Simulation summary

TaHf2Se4Te2 (P3m1, #156) by rVV10 => N(E) within ~0.2 eV of EF 0.400 states/eV per atom, polycrystalline shear modulus in the Voigt-Reuss-Hill approximation 21.62 GPa, modulus of elasticity (Hill average) 53.69 GPa, second-order elastic constant C11 94.23 GPa, second-order elastic constant C12 20.73 GPa, second-order elastic constant C13 14.17 GPa
ZnPtNb (P-6m2, #187) by GAM => N(E) within ~0.2 eV of EF 0.479 states/eV per atom, Fermi velocity averaged over the Fermi surface 5.050 10⁵ m/s, direction-averaged ωp 4.934 eV, intraband plasma frequency ωp (E ∥ ab) 3.740 eV, ħω_p,c 6.712 eV, ρ0λ averaged over transport directions 11.71 10⁻¹⁶ Ω m²
WPd2Ag (P4/mmm), +0.75% biaxial strain in the (001) plane by r2SCAN meta-GGA => N(E) within ~0.2 eV of EF 0.446 states/eV per atom, Fermi velocity averaged over the Fermi surface 5.779 10⁵ m/s, strain-induced change in total energy 1.508 meV atom⁻¹, mean in-plane stress (negative in compression) 2.230 GPa
CaSrN4 (C2, #5), -1% uniaxial deformation along [010] by optB88-vdW => N(E) within ~0.2 eV of EF 0.449 states/eV per atom
TaTiSb (I4/mmm, #139), applied [001]–[110] shear of +5.4% by HSE03 => N(E) within ~0.2 eV of EF 0.462 states/eV per atom, strain-induced change in total energy 6.325 meV atom⁻¹, τ 1.954 GPa
CoSi (C2/m, #12) by LAK => N(E) within ~0.2 eV of EF 0.381 states/eV per atom, Fermi velocity averaged over the Fermi surface 2.291 10⁵ m/s
Sr2PdPt (R3m), on the lattice of Sr2PdCu by r2SCAN meta-GGA => N(E) within ~0.2 eV of EF 0.611 states/eV per atom, Fermi velocity averaged over the Fermi surface 2.699 10⁵ m/s
BaN2 (C2/c, #15), fixed RaN2 cell by HSE06 hybrid DFT => N(E) within ~0.2 eV of EF 0.418 states/eV per atom
RbLiHgF6 (P312) by TPSS => N(E) within ~0.2 eV of EF 1.112 states/eV per atom
Al2TiSi (Cmcm, #63) by LDA (VWN) => N(E) within ~0.2 eV of EF 0.321 states/eV per atom
Hf2WGa3 (R-3m) by DFT-LDA => N(E) within ~0.2 eV of EF 0.541 states/eV per atom
Mg5Co (P4/mmm) by HSE06 hybrid DFT => N(E) within ~0.2 eV of EF 0.302 states/eV per atom
InGa2N2As (P3m1), at 10 GPa by DFT (PBEsol) => N(E) within ~0.2 eV of EF 0.094 states/eV per atom
Pt2Nb (Immm, #71), +1% uniaxial deformation along [010] by rMS-RPBEl => N(E) within ~0.2 eV of EF 0.506 states/eV per atom, Fermi velocity averaged over the Fermi surface 6.509 10⁵ m/s, strain-induced change in total energy 1.114 meV atom⁻¹, uniaxial tensile stress (negative in compression) 2.340 GPa
Nb5TiC3 (R3, #146) by DFT (PBEsol) => N(E) within ~0.2 eV of EF 0.622 states/eV per atom
AlInAg2Cu2Zr2 (P-4m2, #115) by DFT (PBEsol) => N(E) within ~0.2 eV of EF 0.353 states/eV per atom, polycrystalline shear modulus in the Voigt-Reuss-Hill approximation 37.76 GPa, modulus of elasticity (Hill average) 103.3 GPa, second-order elastic constant C11 198.0 GPa, second-order elastic constant C12 71.14 GPa, second-order elastic constant C13 119.9 GPa
Zr2SSeTe2 (P3m1, #156) by r2SCAN+D3(BJ) => N(E) within ~0.2 eV of EF 0.378 states/eV per atom
AgPtTi2 (P4/mmm, #123) by DFT (PBEsol) => N(E) within ~0.2 eV of EF 1.144 states/eV per atom, Fermi velocity averaged over the Fermi surface 3.760 10⁵ m/s, polycrystalline shear modulus in the Voigt-Reuss-Hill approximation 59.88 GPa, modulus of elasticity (Hill average) 160.7 GPa, second-order elastic constant C11 207.8 GPa, second-order elastic constant C12 137.0 GPa
Pt2Cu5Ni (I4/mmm) by HSE06 hybrid DFT (remark: doubtful: the average over energy may be far from the value at the Fermi level itself, and can even change the other way) => N(E) within ~0.2 eV of EF 0.360 states/eV per atom
MoBaN2 (P4/nmm, #129), fixed BaSnN2 cell by MS-B86bl => N(E) within ~0.2 eV of EF 0.979 states/eV per atom
Ni4Mn3Co (P4/mmm, #123), under uniaxial strain of +2.4% in the [110] direction, other dimensions fixed by BLYP (remark: not the ground state) => N(E) within ~0.2 eV of EF 1.334 states/eV per atom, spin polarization around the Fermi energy 14.70 %, largest local magnetic moment (spin contribution) 1.723 Bohr magnetons
RbWF6 (R-3), on the lattice of RbCrF6 by r2SCAN+rVV10 (remark: doubtful: the cells may be in different spin or electronic states, so their differences needn't come from the stated change) => N(E) within ~0.2 eV of EF 1.833 states/eV per atom
AlGa3N2As2 (Cmm2, #35) by DFT-LDA => N(E) within ~0.2 eV of EF 0.179 states/eV per atom
Zn3AuPd2 (P4/mmm, #123), under biaxial strain of +1.5% in the (001) plane, other dimensions fixed by HSE06 hybrid DFT => N(E) within ~0.2 eV of EF 0.227 states/eV per atom, strain-induced change in total energy 5.950 meV atom⁻¹, mean in-plane stress (negative in compression) 4.001 GPa
TaHf3P4 (P3m1, #156) by PBEsol+SOC => N(E) within ~0.2 eV of EF 0.341 states/eV per atom
Ge3Sn6C (R3m, #160), P = 6 GPa by r2SCAN meta-GGA => N(E) within ~0.2 eV of EF 0.132 states/eV per atom
LaYAl2 (Amm2) by optPBE-vdW => N(E) within ~0.2 eV of EF 0.950 states/eV per atom, Fermi velocity averaged over the Fermi surface 2.180 10⁵ m/s
CuAl2-type CuIn2 (I4/mcm) by HSE06 hybrid DFT => N(E) within ~0.2 eV of EF 0.277 states/eV per atom
Sn2GeSi (Pmm2) by SCAN => N(E) within ~0.2 eV of EF 0.045 states/eV per atom
BiCu5 (C2/m, #12) by DFT (PBEsol) => N(E) within ~0.2 eV of EF 0.295 states/eV per atom
InTiHf2C (P4/mmm, #123) by DFT (PBEsol) => N(E) within ~0.2 eV of EF 0.667 states/eV per atom, polycrystalline shear modulus in the Voigt-Reuss-Hill approximation 88.67 GPa, modulus of elasticity (Hill average) 223.6 GPa, second-order elastic constant C11 312.2 GPa, second-order elastic constant C12 71.60 GPa, second-order elastic constant C13 87.71 GPa
AlCaSi (Imma, #74) by DFT (PBEsol) => N(E) within ~0.2 eV of EF 0.379 states/eV per atom, polycrystalline shear modulus in the Voigt-Reuss-Hill approximation 50.30 GPa, modulus of elasticity (Hill average) 121.1 GPa, direction-averaged ωp 4.943 eV, ρ0λ averaged over transport directions 14.78 10⁻¹⁶ Ω m², polycrystalline Poisson's ratio ν (Hill average) 0.204